Calculated properties

Ta4Nb3 (I4/mmm) / r2SCAN+SOC / cell volume per atom: 18 Å³ per atom